Computed values

formula; system; method; remark; Ga 1s binding energy shift without final-state effects, relative to the Ga average in the defect-free film [eV]; initial-state contribution to the Ga 1s binding energy shift, referenced to the same atom with no defect present [eV]
amorphous Ga-Zn oxide (Ga:Zn = 2:1); "Ga atom (bonded to 5 O; to 4 O without the defect; 2.53 Å from the defect) at an O vacancy with one H 4.1 Å away (charge -1; as H on metal; the missing O was bonded to 2 Ga and 1 Zn; the metals nearest to the vacant site are Zn at 1.3 Å, Ga at 1.4 Å, Ga at 2.5 Å, Ga at 3.3 Å and Ga at 3.7 Å)"; DFT-r2SCAN; "not checked against measurements; a learned potential made the glass; metals trap two of the electrons; includes a lasting rearrangement of the glass; without the cell's charged background, about 0.2 eV higher per unit of positive charge; with the core hole its sign may differ"; -0.53; -0.49
amorphous oxide with a metal composition of In:Ga:Zn = 1:2:1; "Ga atom (bonded to 4 O; 3.53 Å from the defect) at interstitial H (charge +1; as a hydroxyl; nearest metals Ga at 2.5 Å, In at 2.7 Å, In at 3.0 Å, Zn at 3.0 Å and Ga at 3.1 Å)"; DFT-r2SCAN; "not checked against measurements; a learned potential made the glass; without the cell's charged background, about 0.2 eV higher per unit of positive charge; with the core hole its sign may differ"; -0.19; 0.10
non-crystalline In-Ga oxide of metal composition In:Ga = 1:5; "Ga atom (bonded to 5 O; 3.28 Å from the defect) at an O vacancy with one H 2.8 Å away (charge -1; as H on metal; the missing O was bonded to 3 Ga; the metals nearest to the vacant site are Ga at 1.5 Å, Ga at 1.7 Å, Ga at 2.2 Å, Ga at 3.2 Å and Ga at 3.3 Å)"; DFT-r2SCAN; "not checked against measurements; a learned potential made the glass; metals trap two of the electrons, and in HSE06 such forms are almost never as stable as charge +1; without the cell's charged background, about 0.2 eV higher per unit of positive charge; with the core hole its sign may differ"; 0.16; 0.23
non-crystalline Ga-Zn oxide of metal composition Ga:Zn = 1:2; "Ga atom (bonded to 4 O; 3.92 Å from the defect) at an O vacancy holding one H (charge +1; as H on metal; the missing O was bonded to 1 Ga and 2 Zn; nearest metals Ga at 1.7 Å, Zn at 1.9 Å, Zn at 3.3 Å, Zn at 3.3 Å and Ga at 3.3 Å)"; DFT-r2SCAN; "not checked against measurements; a learned potential made the glass; without the cell's charged background, about 0.2 eV higher per unit of positive charge; with the core hole its sign may differ"; -0.26; -0.03
amorphous Ga-Zn oxide (Ga:Zn = 5:1); "Ga atom (bonded to 4 O; 2.28 Å from the defect) at an O vacancy holding one H (charge -1; as H on metal; the missing O was bonded to 3 Ga; nearest metals Ga at 1.5 Å, Ga at 1.5 Å, Ga at 1.8 Å, Ga at 3.3 Å and Ga at 3.5 Å)"; DFT-r2SCAN; "not checked against measurements; a learned potential made the glass; metals trap two of the electrons; without the cell's charged background, about 0.2 eV higher per unit of positive charge; with the core hole its sign may differ"; 0.33; -0.06
amorphous oxide with a metal composition of In:Ga:Zn = 2:3:1; "Ga atom (bonded to 5 O; 3.50 Å from the defect) at interstitial H (charge -1; as H on metal; nearest metals Ga at 1.6 Å, In at 1.9 Å, Ga at 2.9 Å, In at 3.3 Å and Ga at 3.4 Å)"; DFT-r2SCAN; "not checked against measurements; a learned potential made the glass; usually not the lowest form at this charge; includes a lasting rearrangement of the glass; without the cell's charged background, about 0.2 eV higher per unit of positive charge; with the core hole its sign may differ"; -0.34; 0.06
amorphous oxide with a metal composition of In:Ga:Zn = 4:2:3; "Ga atom (bonded to 4 O; 3.98 Å from the defect) at an O vacancy with one H 3.7 Å away (charge -1; as H on metal; the missing O was bonded to 1 In, 1 Ga and 2 Zn; the metals nearest to the vacant site are Zn at 1.6 Å, In at 2.0 Å, In at 2.2 Å, Zn at 2.3 Å and Ga at 3.0 Å)"; DFT-r2SCAN; "not checked against measurements; a learned potential made the glass; it may ionize in a larger cell; metals trap two of the electrons, and in HSE06 such forms are almost never as stable as charge +1; without the cell's charged background, about 0.2 eV higher per unit of positive charge; with the core hole its sign may differ"; -0.28; -0.18
non-crystalline Ga-Zn oxide of metal composition Ga:Zn = 1:5; "Ga atom (bonded to 4 O; 3.25 Å from the defect) at interstitial H (charge -1; as H on metal; nearest metals Zn at 1.6 Å, Zn at 1.7 Å, Zn at 2.8 Å, Zn at 3.1 Å and Zn at 3.2 Å)"; DFT-r2SCAN; "not checked against measurements; a learned potential made the glass; usually not the lowest form at this charge; includes a lasting rearrangement of the glass; without the cell's charged background, about 0.2 eV higher per unit of positive charge; with the core hole its sign may differ"; -0.15; 0.05